Calculated properties

crystal; space group; system; functional; remark; result
low-density amorphous structure of InGaZnO4 at 5.24 grams per cubic centimetre; -; "Ga atom (bonded to 4 O; 2.96 Å from the defect) at an O vacancy holding two H (charge 0; as two H on metals; the missing O was bonded to 2 Ga and 1 Zn; nearest metals Ga at 1.9 Å, Zn at 2.1 Å, Ga at 2.2 Å, In at 3.4 Å and Ga at 3.7 Å)"; HSE06 on r2SCAN geometries; "such values missed their lab check; a learned potential made the glass"; ⁷¹Ga quadrupolar coupling constant C_Q -18.6 MHz
wurtzite AlN with 33.3% In on the cation sublattice; -; stress-free, one quasi-random Al32In16N48 cell, lowest unconstrained path found for polarization reversal in 48 formula units; HSE06 on r2SCAN+rVV10 geometries; -; computed band gap (at the transition state) 2.8 eV
surface dissociation step SiClI3* + * → SiI3* + Cl* on Ni/Si-terminated NiSi(111); -; -; harmonic transition-state theory on RPBE//rev-vdW-DF2; "the path may rise further; a lower path, on which other bonds change too, may exist; only an estimate, as no saddle converged"; "common logarithm of the rate constant of the back reaction in s⁻¹ per site, at 300 °C and unit coverages -6.0; log10 of the reactive sticking coefficient at 300 °C -13.3"
SiO2 on Si0.75Ge0.25(110) pseudomorphic to Si; -; Si dangling bond (backed by three Si, a centre of the Pb family) with added H near the interface, 1.0 Å into the Si0.75Ge0.25 from interface 1; HSE06; "one site in one model; a lower structure may be missing; this method missed its lab check"; "energy required to remove the H atom to a free neutral atom at fixed defect charge 0 3.43 eV; Eb vs. free H atom (EF = EV of Si0.75Ge0.25, positive when bound) 3.43 eV; H binding energy relative to the gas-phase atom (positive when bound, EF midway between the VBM and CBM of Si0.75Ge0.25) 3.43 eV; binding energy relative to an isolated H atom with the Fermi level at the conduction band minimum of Si0.75Ge0.25 (positive = bound) 3.18 eV"
4H-SiC; P63mc; F on C's site, on the 2b site with 4 Si neighbours at a mean 1.88 Å; DD-RSH-CAM; -; "(0/+) level relative to the valence band maximum 2.84 eV; (0/+) level's depth below the conduction band minimum 0.49 eV; (-/0) level relative to the valence band maximum 3.10 eV; (-/0) level's depth below the conduction band minimum 0.24 eV"
rutile (TiO2); -; point defect Ga_Ti, charge 0, spin 1/2, about C1 symmetry, nucleus: O with 3 Ti at 1.92 to 2.04 Å, 2.74 Å from the atom with the most spin, mean of 2 alike; r2SCAN on HSE06 geometries; -; "CQ(¹⁷O) 1.41 MHz; N↑ − N↓ in the atom's Voronoi cell 0.028 electrons"
clean (0001)-oriented α-Al2O3 surface; -; "C atom (bonded to 3 H and C; C-C 1.55 Å; one of 3 alike) of intact adsorbed W(NtBu)2(NMe2)2, coverage 0.73 per nm²"; HSE06 ΔSCF on r2SCAN+rVV10 geometries; not checked against measurements; core-level C 1s binding-energy shift (relative to C bonded to 3 H and C in gaseous W(NtBu)2(NMe2)2) 0.95 eV
gas-phase reaction Al(CH3CH(CH3)O)(N(CH3)2)2 → AlH(N(CH3)2)2 + CH3C(CH3)O; -; -; optB88-vdW//PBE0-D3(BJ); "the same calculation in ωB97M-V missed its lab check on main-group barriers; the saddle lies below the separated products"; ΔH‡(298 K), single step 134.1 kJ/mol
w-AlN with a 180° domain wall on (21-30); -; an IDB* with a kink every 2½ cells, whose step moves those kinks, at +3% biaxial strain across the polar axis; r2SCAN+rVV10; "not checked against measurements; small changes of the gap are unreliable"; "computed band gap (of a single domain, on the supercell's k-mesh) 4.3 eV; computed band gap (with the walls, on the supercell's k-mesh) 4.2 eV; ΔE_VBM relative to a single domain 0.07 eV; conduction band minimum relative to that of a single domain -0.03 eV"
gas-phase dissociation EtCOMe → CH3CH2C(O)CH2 + H; -; parent molecule: 2-butanone; CCSD(T)//ωB97X-D3(BJ); not checked against measurements; bond strength (BDE, 0 K) 4.10 eV
diamond-cubic Ge; -; Al_Ge–F_i pair, at the measured lattice, charge 0, atom: Ge with 1 Al at 2.42 Å and 3 Ge at 2.43 to 2.44 Å, 2.4 Å from the defect; r²SCAN; -; "ground-state Bader charge of Ge -0.53 e; change in Ge Bader charge relative to the perfect crystal -0.53 e"
SiH2OCH(CH3)2(ads) → CH3CH(CH3)O(ads) + SiH2(ads) on C54-phase TiSi2(111) with Si termination; -; -; r2SCAN+rVV10//rev-vdW-DF2; not checked against measurements; reaction energy with each species adsorbed separately 0.13 eV
methylated amorphous SiO2 (a model of SiOCH), with 2.8 Si-CH3 and 1.4 OH per nm²; -; "reaction O-H* + MoO2Cl2 → O-MoO2Cl* + HCl at a full inhibitor layer of acetylacetone (enol) (bound by Hacac + OH* → C5H7O2* + H2O; 0.7 per nm²), 1.45 nm² cell, gas at 10 Pa"; transition-state theory on r2SCAN+rVV10; "not checked against measurements; one patch of a glass that a learned potential made; the slab may have a lower form; with estimated vibrations"; "Arrhenius activation energy of the reaction from the adsorbed state at 400 °C 1.79 eV; log10(A / s⁻¹) for the reaction from the adsorbed state at 400 °C 12.4; base-10 logarithm of the unimolecular rate constant from the adsorbed state in s⁻¹ at 400 °C -1.0; log10 of the back-reaction rate constant in s⁻¹ at 400 °C 5.5; log10 of the reaction probability per surface collision at 400 °C -15.0"
amorphous In-Ga-Zn oxide (In:Ga:Zn = 1:2:1); -; "O atom (bonded to 2 Ga and 1 Zn; 3.24 Å from the defect) at interstitial H (charge -1; as a hydroxyl; nearest metals Ga at 2.4 Å, In at 2.5 Å, Ga at 3.0 Å, In at 3.3 Å and Ga at 3.3 Å)"; HSE06 on r2SCAN geometries; "such values missed their lab check; a learned potential made the glass; metals trap two of the electrons, and in HSE06 such forms are almost never as stable as charge +1; includes a lasting rearrangement of the glass"; nuclear quadrupole coupling constant C_Q of ¹⁷O 5.26 MHz
Al2O3/cation-terminated In0.5Ga0.5As(001); -; "In atom (bonded to 4 As at 2.61 to 2.63 Å; 9.3 Å into the In0.5Ga0.5As from the interface) in a stack"; HSE06; "one small model of the interface; the alloy is an ordered stand-in"; IAO atomic charge of indium in the electronic ground state 0.24 e
gaseous C2H2; -; name: acetylene; binary-encounter-Bethe (BEB) theory on Hartree-Fock orbitals with an ωB97M-V threshold; not checked against measurements; "total electron-impact ionization cross section at 100 eV 4.29 Å²; total electron-impact ionization cross section at 200 eV 3.37 Å²; total electron-impact ionization cross section at 500 eV 1.96 Å²; total electron-impact ionization cross section at 1000 eV 1.19 Å²"
B3-type AlN:Ge with cation-site occupancies of 18.8% Ge and 6.25% compensating vacancies; -; stress-free, one quasi-random Al36Ge9N48 cell; LDA; not checked against measurements; a lattice parameter 4.358 Å
Si(111) with one H on each top Si atom; -; etch step (*Si)SiHF2 → *SiH + SiF2(g) (SiF2 leaving), 1.15 nm² cell; rev-vdW-DF2//r2SCAN+rVV10; not checked against measurements; reaction energy with the products still adsorbed 1.28 eV
star-C4 adsorbed on Mo(321); -; star-C4: three bare carbon atoms around a fourth; rev-vdW-DF2; this method missed its lab check; formation energy w.r.t. CH4(g) + H2(g) 5.39 eV
a bilayer of α-In2Se3-type Ga2S3 (fourfold side down) sliding from AbBcA BcCaB to AbBcA CaAbC stacking; -; sites lettered from the bottom, anions in capitals; HSE06-D3(BJ) on r2SCAN+rVV10 geometries; not checked against measurements; "shift in the vacuum electrostatic potential step, Δ(V_above − V_below) -12.2 mV; switchable 2D sheet polarization (half the size of the change in dipole per area normal to the plane) 0.054 pC/m"
gaseous NiO; -; name: nickel monoxide; PBE0-D3(BJ)//ωB97X-D3(BJ); "not checked against measurements; the double hybrid and the other functionals disagree"; IE_v 9.09 eV
θ-TaN; #187; point defect Re_Ta; RPBE; not checked against measurements; "relaxation volume ΔV_rel -2.3 Å³; slope of the defect formation energy versus biaxial strain in the (001) plane (tensile positive) 56 meV/%; strain coefficient of the formation energy for uniaxial stress along [100], tension positive 20 meV/%"
the gas-phase reaction ReCl6 → ReCl5 + Cl; -; -; ωB97M-V//PBE0-D3(BJ); spin-orbit coupling is treated only roughly; "bond-breaking enthalpy at 298 K 94.2 kJ/mol; G(products) − G(reactants) at 298 K and 1 bar 52 kJ/mol; G(products) − G(reactants) at 500 K and 1 bar 23 kJ/mol; G(products) − G(reactants) at 700 K and 1 bar -6 kJ/mol"
enol-Hacac(ads) on pristine GaAs(110); -; coverage 0.74 per nm², intact; r2SCAN+rVV10; -; "net charge of the adsorbed species by Bader partitioning 0.01 e; E_vac(after adsorption) − E_vac(before adsorption) -1.16 eV"